BaGeZr$_{2}$O$_{6}$ (Pmm2, orthorhombic) was studied in SevenNet-l3i5 (machine-learned potential), where its minimum optical phonon frequency ω$_{min}$ at the Γ point (imaginary modes negative) equals -185.9 cm^-1.
Within GGA-PBE, a sheet of HgBr2 is found to have a conduction-band effective mass of 0.56 mₑ.